Compound  Symmetry  Functional  Remark  Spin polarization ratio at the Fermi energy (absolute value) [%]  Energy of the lowest non-ferromagnetic order relative to the ferromagnetic state [meV per magnetic atom]
monoclinic La₂PtSi₂  C2/m  DFT (r2SCAN)  the magnetic order is undecided  49  3.2